Q: What does r2SCAN+D3(BJ) give for Xe (Fm-3m, No. 225) (fcc (A1) input geometry)?
A: The theoretical bandgap is 6.9 eV.
When Xe (solid, Fm-3m) is measured, the band gap is 9.27 eV.